First-principles data

Rh [Fm-3m], cleavage fracture on a (111) plane decorated with Ca_Rh substitutional defects, 4.0 Ca per nm² or 1 per 4 primitive cells of the plane, neutral cell, cut between atomic planes 2.19 Å apart by RPBE on rescaled r2SCAN geometries (remark: the same calculation in r2SCAN missed its lab check; may be of another magnetic state) → change in relaxed cleavage energy per calcium atom (energy of segregation from the crystal to the cleaved surface, negative means embrittlement) -1.76 eV, relative change in relaxed cleavage energy compared with the pristine crystal -30.0 %